Computed values

MACE-MPA-0 (machine-learned potential) run on tetragonal ZnAuAs (space group #111) finished: isotropic shear modulus μ (Hill approximation) = 7.49 GPa, aggregate Young's modulus Y (VRH) = 21.82 GPa, largest normal-mode wavenumber at the simulation cell's Brillouin-zone center = 168.1 cm-1, energy relative to the ordered F-43m structure = 5.577 meV atom⁻¹, Poisson's ratio ν_H in the Hill approximation = 0.456, polycrystalline longitudinal sound velocity = 3.161 km/s
r²SCAN run on tetragonal Rh5Co3 (space group #123) (remark: doubtful) finished: isotropic shear modulus μ (Hill approximation) = 102.6 GPa, aggregate Young's modulus Y (VRH) = 266.0 GPa, single-crystal elastic constant C11 = 379.1 GPa, single-crystal elastic constant C12 = 92.47 GPa, single-crystal elastic constant C13 = 183.2 GPa, single-crystal elastic constant C33 = 283.3 GPa
PET-OMAD-S (machine-learned potential) run on tetragonal Au2PtMg3 (space group #123) finished: isotropic shear modulus μ (Hill approximation) = 24.24 GPa, aggregate Young's modulus Y (VRH) = 67.08 GPa, single-crystal elastic constant C11 = 100.6 GPa, single-crystal elastic constant C12 = 94.79 GPa, single-crystal elastic constant C13 = 91.20 GPa, single-crystal elastic constant C33 = 107.4 GPa
PET-OMat-S (machine-learned potential) run on MoCr4In (space group F-43m) finished: isotropic shear modulus μ (Hill approximation) = 90.28 GPa, aggregate Young's modulus Y (VRH) = 236.2 GPa, single-crystal elastic constant C11 = 312.0 GPa, single-crystal elastic constant C12 = 151.3 GPa, single-crystal elastic constant C44 = 97.62 GPa, Poisson's ratio ν_H in the Hill approximation = 0.308
PET-MAD-S 1.6 (machine-learned potential) run on tetragonal Cu4Pd5 (space group #139) finished: isotropic shear modulus μ (Hill approximation) = 50.40 GPa, aggregate Young's modulus Y (VRH) = 136.5 GPa, single-crystal elastic constant C11 = 229.1 GPa, single-crystal elastic constant C12 = 97.82 GPa, single-crystal elastic constant C13 = 141.4 GPa, single-crystal elastic constant C33 = 183.1 GPa
PET-OMat-S (machine-learned potential) run on NaLi2MoO4 (space group I-42m) (remark: doubtful: it relaxed to a cell whose proportions differ from the given one's by over 8%) finished: isotropic shear modulus μ (Hill approximation) = 20.25 GPa, aggregate Young's modulus Y (VRH) = 53.11 GPa, single-crystal elastic constant C11 = 101.4 GPa, single-crystal elastic constant C12 = 40.61 GPa, single-crystal elastic constant C13 = 41.96 GPa, single-crystal elastic constant C33 = 39.54 GPa
SevenNet-0 (machine-learned potential) run on tetragonal PdIr (space group #141) finished: isotropic shear modulus μ (Hill approximation) = 51.93 GPa, aggregate Young's modulus Y (VRH) = 144.9 GPa, single-crystal elastic constant C11 = 282.3 GPa, single-crystal elastic constant C12 = 192.5 GPa, single-crystal elastic constant C13 = 217.7 GPa, single-crystal elastic constant C33 = 247.8 GPa
MACE-MPA-0 (machine-learned potential) run on hexagonal Au6TiY2 (space group #191) finished: isotropic shear modulus μ (Hill approximation) = 21.57 GPa, aggregate Young's modulus Y (VRH) = 60.30 GPa, single-crystal elastic constant C11 = 180.0 GPa, single-crystal elastic constant C12 = 148.9 GPa, single-crystal elastic constant C13 = 53.43 GPa, single-crystal elastic constant C33 = 103.9 GPa
MACE-MPA-0 (machine-learned potential) run on orthorhombic SnHg2Cu4GeTe8 (space group #38) finished: isotropic shear modulus μ (Hill approximation) = 15.82 GPa, aggregate Young's modulus Y (VRH) = 42.11 GPa, Poisson's ratio ν_H in the Hill approximation = 0.331, polycrystalline longitudinal sound velocity = 3.146 km/s, transverse elastic wave velocity in the polycrystal = 1.581 km/s, Debye temperature Θ_D from the average sound velocity = 168.7 K
PBEsol run on Ag2SiTe3 (space group Imm2) finished: isotropic shear modulus μ (Hill approximation) = 15.07 GPa, aggregate Young's modulus Y (VRH) = 41.08 GPa, Poisson's ratio ν_H in the Hill approximation = 0.363, polycrystalline longitudinal sound velocity = 3.454 km/s, transverse elastic wave velocity in the polycrystal = 1.600 km/s, Debye temperature Θ_D from the average sound velocity = 173.7 K
SevenNet-l3i5 (machine-learned potential) run on UWN4 (space group P4/mmm) (remark: doubtful: the cell is unstable against strain in DFT) finished: isotropic shear modulus μ (Hill approximation) = 47.78 GPa, aggregate Young's modulus Y (VRH) = 135.9 GPa, single-crystal elastic constant C11 = 422.5 GPa, single-crystal elastic constant C12 = 283.8 GPa, single-crystal elastic constant C13 = 203.6 GPa, single-crystal elastic constant C33 = 400.4 GPa
PBEsol run on rhombohedral HgCs4P2 (space group #166) finished: isotropic shear modulus μ (Hill approximation) = 6.42 GPa, aggregate Young's modulus Y (VRH) = 16.77 GPa, single-crystal elastic constant C11 = 24.21 GPa, single-crystal elastic constant C12 = 10.10 GPa, single-crystal elastic constant C13 = 7.00 GPa
MACE-MPA-0 (machine-learned potential) run on orthorhombic In2ZnPdIr2Hf3 (space group #38) finished: isotropic shear modulus μ (Hill approximation) = 48.45 GPa, aggregate Young's modulus Y (VRH) = 128.9 GPa, Poisson's ratio ν_H in the Hill approximation = 0.330, polycrystalline longitudinal sound velocity = 3.790 km/s, transverse elastic wave velocity in the polycrystal = 1.908 km/s, Debye temperature Θ_D from the average sound velocity = 241.7 K
PBEsol run on Li3PS4 (space group I-42m) finished: isotropic shear modulus μ (Hill approximation) = 12.53 GPa, aggregate Young's modulus Y (VRH) = 33.57 GPa, single-crystal elastic constant C11 = 50.73 GPa, single-crystal elastic constant C12 = 25.04 GPa, single-crystal elastic constant C13 = 30.88 GPa [expt.: Li3PS4 (amorphous): Young's modulus = 23 GPa (75Li2S-25P2S5 glass, approximate, ultrasonic velocities)]
PET-MAD-S 1.6+D3(BJ) (machine-learned potential) run on tetragonal AuCuRb2C4 (space group #123) finished: isotropic shear modulus μ (Hill approximation) = 16.15 GPa, aggregate Young's modulus Y (VRH) = 42.09 GPa, single-crystal elastic constant C11 = 29.06 GPa, single-crystal elastic constant C12 = 17.95 GPa, single-crystal elastic constant C13 = -1.20 GPa, single-crystal elastic constant C33 = 354.1 GPa
PET-OMAD-S (machine-learned potential) run on Y4SiGeTe2 (space group Imma), Imma order with 62% unlike pairs finished: isotropic shear modulus μ (Hill approximation) = 36.26 GPa, aggregate Young's modulus Y (VRH) = 90.55 GPa, largest normal-mode wavenumber at the simulation cell's Brillouin-zone center = 292.6 cm-1, energy relative to the ordered P2/m structure = 40.05 meV atom⁻¹, Poisson's ratio ν_H in the Hill approximation = 0.249, polycrystalline longitudinal sound velocity = 4.396 km/s
PBEsol run on trigonal Hg4Cd2S3Se3 (space group #156) finished: isotropic shear modulus μ (Hill approximation) = 15.13 GPa, aggregate Young's modulus Y (VRH) = 41.59 GPa, single-crystal elastic constant C11 = 77.24 GPa, single-crystal elastic constant C12 = 48.62 GPa, single-crystal elastic constant C13 = 39.73 GPa, single-crystal elastic constant C33 = 87.31 GPa
PET-OMat-S (machine-learned potential) run on tetragonal Al2PdPtLa (space group #129) finished: isotropic shear modulus μ (Hill approximation) = 16.80 GPa, aggregate Young's modulus Y (VRH) = 47.81 GPa, single-crystal elastic constant C11 = 142.7 GPa, single-crystal elastic constant C12 = 76.46 GPa, single-crystal elastic constant C13 = 89.89 GPa, single-crystal elastic constant C33 = 137.2 GPa
PBEsol run on tetragonal Pb5GeSe3S3 (space group #123), lattice parameters set to Pb5SnSe3S3 values finished: isotropic shear modulus μ (Hill approximation) = 29.81 GPa, aggregate Young's modulus Y (VRH) = 74.87 GPa, single-crystal elastic constant C11 = 92.35 GPa, single-crystal elastic constant C12 = 51.57 GPa, single-crystal elastic constant C13 = 12.14 GPa, single-crystal elastic constant C33 = 124.1 GPa
PET-OMat-S (machine-learned potential) run on tetragonal AlTlFe (space group #107) finished: isotropic shear modulus μ (Hill approximation) = 22.14 GPa, aggregate Young's modulus Y (VRH) = 59.67 GPa, single-crystal elastic constant C11 = 93.04 GPa, single-crystal elastic constant C12 = 62.41 GPa, single-crystal elastic constant C13 = 48.78 GPa, single-crystal elastic constant C33 = 84.80 GPa
PBEsol run on trigonal Hg4Cd2Se3Te3 (space group #156) finished: isotropic shear modulus μ (Hill approximation) = 14.05 GPa, aggregate Young's modulus Y (VRH) = 38.24 GPa, single-crystal elastic constant C11 = 69.34 GPa, single-crystal elastic constant C12 = 36.51 GPa, single-crystal elastic constant C13 = 31.66 GPa, single-crystal elastic constant C33 = 73.51 GPa
PET-OMat-S (machine-learned potential) run on tetragonal TiW3Ta2C6 (space group #99) finished: isotropic shear modulus μ (Hill approximation) = 164.1 GPa, aggregate Young's modulus Y (VRH) = 420.9 GPa, single-crystal elastic constant C11 = 539.5 GPa, single-crystal elastic constant C12 = 264.9 GPa, single-crystal elastic constant C13 = 187.2 GPa, single-crystal elastic constant C33 = 548.8 GPa
GFN1-xTB (tight binding) run on Ti3HfCN3 (space group P4/mmm) finished: isotropic shear modulus μ (Hill approximation) = 116.6 GPa, aggregate Young's modulus Y (VRH) = 297.8 GPa, single-crystal elastic constant C11 = 426.5 GPa, single-crystal elastic constant C12 = 142.9 GPa, single-crystal elastic constant C13 = 120.1 GPa, single-crystal elastic constant C33 = 388.0 GPa
r²SCAN run on cubic NiP2 (space group #205) (remark: doubtful: the k-mesh, or the interpolation on it, may be too coarse) finished: isotropic shear modulus μ (Hill approximation) = 122.2 GPa, aggregate Young's modulus Y (VRH) = 291.0 GPa, single-crystal elastic constant C11 = 389.1 GPa, single-crystal elastic constant C12 = 40.49 GPa, single-crystal elastic constant C44 = 96.08 GPa